DFT results

* CdHgZn2Se4 [P3m1], at p = 6 GPa: GGA-PBEsol theoretical minimum direct band gap 0.251 eV
* HfSiC2 [Pmc21]: SevenNet-0 (machine-learned potential) mean atomic volume 12.8 Å3/atom
* Zn3Ga2Se6 [R3], uniaxial strain ε = -1% along [0001]: r2SCAN meta-GGA lattice parameter a 6.882 Å, unit-cell edge length c 19.16 Å, mass per unit volume 5.130 g/cc, average distance from each atom to its closest neighbor 2.405 Å, minimum first-shell distance around Se 2.371 Å, longest Se–X distance (X = first-shell neighbor) 2.514 Å
* Li2InGaSe4 [I-4], +2% uniaxial strain along [001]: r2SCAN meta-GGA theoretical minimum direct band gap 2.382 eV
* CsRb3Ca4As2Sb2 [I4mm]: SevenNet-0+D3(BJ) (machine-learned potential) mean atomic volume 37.3 Å3/atom
* InCu [P63/mmc]: SCAN N(E) within ~0.2 eV of EF 0.420 states/eV per atom, Fermi velocity averaged over the Fermi surface 10.60 10⁵ m/s
* BaGeAs2O8 [C2/m]: rMS-RPBEl theoretical band gap 3.13 eV
* MgZr4Zn [P4/mmm]: HSE06 hybrid DFT theoretical band gap 0.00 eV
* CaTlSeBr [R3m]: r2SCAN+rVV10 conduction-band effective mass 1.14 mₑ
* Zr3PtS4Se2Te2 [P1]: BEEF-vdW hole eff. mass (directional harmonic avg.) 0.533 mₑ
* ZnS [P63mc], +3% (0001) biaxial strain: r2SCAN meta-GGA total (electronic + ionic) dielectric constant 9.1 [measured: unstrained ZnS (β, F-43m): static permittivity = 8.3]
* InAlPAs [Pmm2], +1% (001) biaxial strain: HSE06 hybrid DFT theoretical band gap 1.85 eV
* K2CoO2F [P-3m1]: r2SCAN meta-GGA mean atomic volume 12.5 Å3/atom
* orthorhombic SnS [Pnma], -2.25% (001) biaxial strain: PET-OMat-S (machine-learned potential) strain energy 2.114 meV per atom, mean in-plane normal stress in the tension-positive convention -0.608 GPa
* Sr4CdHgAs4 [Cm]: HSE06 hybrid DFT theoretical minimum direct band gap 0.863 eV
* Ga5N3P2 [R3m]: DFT-LDA theoretical band gap 0.00 eV